Simulation summary

| Compound | Space group | System | Method | Result | experimental value |
|---|---|---|---|---|---|
| scheelite-type MoBaO4 | I4_1/a | iron replacing molybdenum, 1 out of 4 | PBEsol | calculated widest gap near the Fermi level 1.055 eV; calculated gap between filled and empty levels 1.055 eV | undoped MoBaO4 (scheelite, I41/a): optical gap = 4.47 eV (powder, ball-milled 30 min at 850 rpm, crystallite size 27 nm, UV-Vis absorption) |
| Ru2BiScO6 | R3 | neutral ruthenium vacancy (site 1 of 2), supercell of 30 atoms | r2SCAN | mean outward shift of the defect site's first shell of neighbours 0.137 Å; largest shift of a host atom 1.529 Å | - |
| Sn2Ru3Sc | P-3m1 | - | r2SCAN | lattice constant a 4.516 Å; lattice constant c 11.04 Å; density 9.974 g/cm³; mean distance to the nearest neighbour 2.711 Å; shortest distance between two atoms 2.680 Å | - |
| RuB | P-6m2 | (11-20) surface, 9.9 Å film | WC | work function 4.48 eV | - |